crystal	system	method	product-state bond length of the newly formed Si–Sn bond [Å]	product-state bond length of the newly formed H–Ge bond [Å]
2×1-reconstructed clean Ge(001)	reaction SiH4(g) → SiH3* + H* (dissociative adsorption; SiH3 goes to the Sn atom and H to the Ge atom) at neighbouring atoms of two dimers in one row (bare Ge and bare Sn), 2.56 nm² surface cell	r2SCAN+rVV10	2.57	1.55